DFT results

crystal; case; functional; remark; result
amorphous HfO2 with 6.7 OH per nm²; "reaction O-H* + HfCp(OMe)3 → O-Hf(OMe)3* + CpH (HfCp(OMe)3 = (cyclopentadienyl)trimethoxohafnium) at a full inhibitor layer of (dimethylamino)trimethylsilane (bound by SiMe3(NMe2) + H* → SiC3H9* + C2H7N; 2.5 per nm²), less one molecule per cell,, 1.19 nm² cell"; optB88-vdW//r2SCAN+rVV10; "not checked against measurements; one patch of a glass that a learned potential made"; "transition-state energy relative to the separated reactants -0.76 eV; energy barrier with respect to the adsorbed state 0.89 eV; change in transition-state energy due to the inhibitor (inhibited − uninhibited, most favorable site on each) 0.88 eV; reaction energy with the products still adsorbed, referenced to the separated reactants -2.38 eV; reaction energy to the fully separated products, referenced to the separated reactants -1.74 eV"
amorphous SiO₂ with 4.1 OH per 100 Å² of surface; "reaction Co(CO)3(NO) → Co(CO)2(NO)* + CO at a full inhibitor layer of (dimethylamino)trimethylsilane (bound by SiMe3(NMe2) + H* → SiC3H9* + C2H7N; 2.8 per nm²), less one molecule per cell,, 1.45 nm² periodic slab model"; ωB97M-V//r2SCAN+rVV10; "not checked against measurements; from a constrained structure, not a true saddle; its electronic state is in doubt; one patch of a glass that a learned potential made; the slab has a lower form"; "transition-state energy relative to the separated reactants 0.56 eV; energy barrier with respect to the adsorbed state 1.18 eV; change in transition-state energy due to the inhibitor (inhibited − uninhibited, most favorable site on each) 0.15 eV"
clean (0001) surface of ruthenium; "reaction Hf(MeCp)2Me2 → C14H19Hf* + H* (by C-H scission; Hf(MeCp)2Me2 = dimethylbis(methylcyclopentadienyl)hafnium) at a full inhibitor layer of aniline (bound by aniline → C6H6N* + ½ H2; 1.9 per nm²), less one molecule per cell,, 1.57 nm² periodic slab model"; optB88-vdW//r2SCAN+rVV10; not checked against measurements; "transition-state energy relative to the separated reactants -0.93 eV; change in transition-state energy due to the inhibitor (inhibited − uninhibited, most favorable site on each) 0.74 eV; reaction energy with the products still adsorbed, referenced to the separated reactants -1.16 eV"
clean (111) surface of copper; "reaction Ru(EtCp)2 → Ru(EtCp)* + EtCp* (Ru(EtCp)2 = bis(ethylcyclopentadienyl)ruthenium) at a full inhibitor layer of 1-hexene (bound by BuCHCH2 → C6H11* + ½ H2; 2.7 per nm²), less one molecule per cell,, 1.48 nm² periodic slab model"; rev-vdW-DF2//r2SCAN+rVV10; "not checked against measurements; from a constrained structure, not a true saddle; the inhibitors move aside, over an unknown barrier"; "transition-state energy relative to the separated reactants 1.06 eV; energy barrier with respect to the adsorbed state 2.10 eV"